DFT results

Ba5(BO3)3I (C2221) / PBE0 / calculated min. direct gap 6.26 eV / ρ_calc 5.056 g/cc / energy above the lowest-energy combination of other phases 20 meV atom⁻¹
Li2PbO3 (C2/c) / HSE06 hybrid DFT / calculated min. direct gap 2.48 eV
Mg2MnWO6 (R3) / r²SCAN+U / calculated min. direct gap 2.49 eV
ZrVO4 (P2/c) / HSE06 hybrid DFT / calculated min. direct gap 3.00 eV / ρ_calc 5.55 g/cc / energy above the lowest-energy combination of other phases 15 meV atom⁻¹